DFT results

| crystal | space group | theory | VB1–VB2 splitting [eV] |
|---|---|---|---|
| monoclinic NaLi₂Sb₃S₆ | C2/m, monoclinic | r2SCAN | 0.36 |
| C15H11BrN2O | P-1 | r2SCAN+rVV10 | 0.04 |
| rhombohedral indium(II) sulfide | R3m, rhombohedral | r2SCAN+rVV10 | 1.33 |
| triclinic Hf₂ON₂ | P1, triclinic | r2SCAN | 0.01 |
| monoclinic Sc₂Se₂S | C2/m, monoclinic | r2SCAN | 0.00 |
| orthorhombic Li₅BS₄ | Pmmn, orthorhombic | r2SCAN | 0.00 |
| monoclinic C₈H₂O₃Cl₂ | C2/c, monoclinic | r2SCAN+rVV10 | 0.32 |
| orthorhombic Cs₂RbOCl | Cmcm, orthorhombic | r2SCAN+rVV10 | 0.00 |
| C16H17N5O2 | Cc | r2SCAN+rVV10 | 0.00 |
| SrMg2Hf2O7 | I4/mmm | r2SCAN | 0.01 |
| triclinic C₁₉H₁₇NaO₁₉Zn₃ | P1, triclinic | r2SCAN+rVV10 | 0.00 |
| Rb3AlF6 | C2/m | r2SCAN | 0.00 |
| orthorhombic Nd₄O₄Se₃ | Amm2, orthorhombic | r2SCAN | 0.07 |
| monoclinic Y₂Bi₂O₇ | P2₁, monoclinic | r2SCAN | 0.00 |
| triclinic C₈H₆O₄S₂W | P1̄, triclinic | r2SCAN+rVV10 | 0.37 |
| Ba6Y2W3O18 | R-3m | r2SCAN | 0.00 |